With r2SCAN, we obtain for C_Si at the C core of the vacancy-type Frank partial in SiC (P6_3mc) (4H, 1/4[0001] Burgers vector, ⟨11-20⟩ line, (0001) fault, lowest core configuration found, one defect per 12.3 Å of dislocation line) a distance from C to its nearest atom (in the bulk, charge 0) of 1.67 Å, a Löwdin charge of C (in the bulk, charge 0) of 0.11 e and a relaxation volume (in the bulk, charge 0) of -9.8 Å³.